First-principles data

Formula; Space group; Case; Theory; Energy of formation [eV per atom]; expt.
ZnTi₂GeS₆; Pnma, No. 62; -; r2SCAN+rVV10; -1.14; -
TaReB; Pmma, No. 51; -; revTPSS; -0.63; -
Rb₂NaScBr₆; Fm-3m, No. 225; -; r2SCAN+rVV10; -1.97; -
Ta₂MoN; Amm2, No. 38; -; r²SCAN; -0.63; -
Sr₂MnOS₃; Cmc2₁, No. 36; -; r²SCAN; -1.71; -
orthorhombic TbMnO₃; -; -; r²SCAN; -3.05; -
MgCN2; P63/mmc; -; r2SCAN+rVV10; -0.79; MgCN2 (R-3m): formation enthalpy -60.3 kcal/mol (298 K)
CoPSe; Pmn21; -; r²SCAN; -0.45; -
TaNbSi2N6; P21/c; -; r²SCAN; -1.12; -
YCuAu2; Pmmn; -; r2SCAN+rVV10; -0.56; -
Mn₃N₄; P-3m1, No. 164; -; r2SCAN+rVV10; -0.31; -
RhIrAl₂; P4/mmm, No. 123; -; r²SCAN; -1.10; -
La₇B; Pmm2, No. 25; -; r²SCAN; -0.08; -
Cs2SrSnI6; Pmn21; -; r²SCAN; -1.49; -
CoPd₂HfO₆; P-1, No. 2; -; r2SCAN+U; -1.72; -
CuAl₂SbO₆; P-1, No. 2; -; r2SCAN+rVV10; -2.27; -
K2Cu4Fe2S5; I4/mmm; -; GGA-PBEsol; -0.58; -
Ti₂SnO₅; P2₁, No. 4; -; r2SCAN+rVV10; -2.85; -
MnIr₃; I4/mmm, No. 139; -; r²SCAN; -0.24; -
PbSb₂Te₄; C2/m, No. 12; without spin polarization; r²SCAN; -0.21; -
Zr₃Ti₂Mn₃; P6/mmm, No. 191; without spin polarization; r²SCAN; 0.06; -
MgPdSb₂; P6₃mc, No. 186; without spin polarization; r2SCAN+rVV10; -0.31; -
ZrMo2O5; P1; -; r²SCAN; -2.49; -
Ga3AlO6; R3; -; r²SCAN; -2.37; -
V₆Fe₃B; Cmcm, No. 63; -; r²SCAN; -0.23; -
Sr3WTe5; I4/mcm; -; r²SCAN; -1.05; -
CuGaP; Pmm2, No. 25; -; r2SCAN+rVV10; -0.31; -
NiMnTe₃; R-3m, No. 166; -; r2SCAN+rVV10; -0.35; -
Zr3Pt4Sb4; I-42m; -; r²SCAN; -1.02; -
Lu₄O₅; Cc, No. 9; -; r²SCAN; -3.51; -
Ba7SrTi8O24; I4mm; -; HSE; -3.23; -
Mo₂PdCu; Pmma, No. 51; -; r²SCAN; -0.03; -